## Cd5Hg7S10Se2 (space group Pm, monoclinic)
PET-OMAD-S (machine-learned potential) results
formation energy: -0.4 eV atom⁻¹

## Sr2CaPt7Al2 (space group R-3m)
PET-OMAD-S (machine-learned potential) results
formation energy: -0.9 eV atom⁻¹